PtI<sub>2</sub>* on Pt(111) by detailed balance with unit sticking on optB88-vdW//rev-vdW-DF2 (remark: the same calculation in rev-vdW-DF2 missed its lab check on binding energies) → desorption rate constant at 200 °C, log10(k/s⁻¹) -28.0, desorption rate constant at 300 °C, log10(k/s⁻¹) -20.1, desorption rate constant at 400 °C, log10(k/s⁻¹) -14.6